[r2SCAN+rVV10] pristine (110) facet of AlAs, reaction Te(C2H5)2(g) → TeC2H5* + C2H5* (dissociative adsorption; TeC2H5 goes to the As atom and C2H5 to the Al atom) at two bonded surface atoms (bare Al and bare As), simulation cell of area 1.36 nm²: saddle-point distance R(Te···As) of the bond formed in the reaction = 3.21 Å, saddle-point distance R(C···Al) of the bond formed in the reaction = 2.12 Å, TS bond length of the scissile Te-C bond = 2.99 Å